Calculated properties

Within r2SCAN+rVV10, CsTa3SnSb2 (cesium tantalum tin antimonide) in C2/m, #12 is found to have a ΔEf of -0.32 eV per atom.
Within r2SCAN+rVV10, CuMgZn8S9Cl in Pmc21 is found to have a ΔEf of -1.01 eV per atom.
Within r²SCAN, bilayer ruthenate Ru2Ca3O7 is found to have a ΔEf of -2.26 eV per atom.
Within r²SCAN, Zn3TaN4 (zinc tantalum nitride) in Pmn2_1, #31 is found to have a ΔEf of -0.38 eV per atom.
Ru3GeSi2 in Pmma, #51 was studied in r²SCAN, where its ΔEf equals -0.50 eV per atom.
UNa2SiO6 in P-1, #2 was studied in r²SCAN, where its ΔEf equals -2.87 eV per atom.
Pb15RhS32 (lead rhodium sulfide) in C2, #5 was studied in HSE06, where its ΔEf equals -0.31 eV per atom.
intermetallic YAu3Zn2 in Cmmm, #65 was studied in r²SCAN, where its ΔEf equals -0.54 eV per atom.
Ca3PtO6 (calcium platinum oxide) in R-3, #148 was studied in r²SCAN, where its ΔEf equals -2.15 eV per atom.
Zr6K2O4N5 in C2/m, #12 was studied in r²SCAN, where its ΔEf equals -2.27 eV per atom.
InN (indium nitride) in P4_2/mnm, #136 was studied in r²SCAN, where its ΔEf equals -0.05 eV per atom. As measured, InN (P63mc) has a formation enthalpy of -4.8 kcal/mol, or -0.104 eV/atom (298 K).
Within r²SCAN, La4Ni3Pt in Pmm2 is found to have a ΔEf of -0.51 eV per atom.
Sr6Pb12O4H4S15I2 in C2/m, #12 was studied in vdW-DF3-opt2, where its ΔEf equals -1.23 eV per atom.
Sc4SnSe3 (scandium tin selenide) in I4/mmm, #139 was studied in PBEsol, where its ΔEf equals -1.42 eV per atom.
Within r²SCAN, WCo2Zn in Fm-3m is found to have a ΔEf of 0.04 eV per atom.
Na3LiMo6Se8 (sodium lithium molybdenum selenide) in P-1, #2 was studied in r2SCANh, where its ΔEf equals -0.91 eV per atom.